First-principles data

According to DFT-r2SCAN, SrMo8C9 in R3m (well-separated dopants) has a lattice constant a of 8.981 Å, a lattice constant c of 17.06 Å and a shortest distance between the two Sr atoms of 5.185 Å.
At the DFT-PBEsol level, a neutral Mg-on-Sc antisite in Mg7Sc in I4/mmm (72-atom cell, Mg-rich) shows a defect formation energy of 0.32 eV.
At the DFT-HSE06 level, a neutral Ga vacancy (next to 1 Ga and 3 P) in Ga3P2As in C2/m (36-atom cell) (remark: doubtful: a missing or small moment may come from starting with too little spin, or none) shows a net spin moment of the cell of 0.000 μB and a largest spin moment on one atom of 0.000 μB.
At the HSE03 level, Sc5Pd4Si6 in Immm shows a density of states within about 0.4 eV of the Fermi level of 0.239 states/eV per atom.
According to rMS-RPBEl, substitutional vanadium on the S site in BaMgS2O8 in R-3 (V doping level: 25%) has a net spin moment of the cell of 1 μB and a largest spin moment on one atom of 0.298 μB.
At the DFT-PBEsol level, BaMg2AgZn in I4mm shows a volume of 25.3 Å³/atom.
According to DFT-r2SCAN, InAg6Al in P4/mmm has a lattice constant a of 5.881 Å, a lattice constant c of 4.052 Å, a density of 9.348 g/cm³, a mean distance to the nearest neighbour of 2.875 Å and a mean distance from Al to its 12 nearest neighbours of 2.885 Å.
At the DFT-r2SCAN level, substitutional Pd on the Rh site (PdRh) (site 2 of 2) in RhSi2 in C2/m (1 of 12 replaced) shows a substitution energy of 0.82 eV.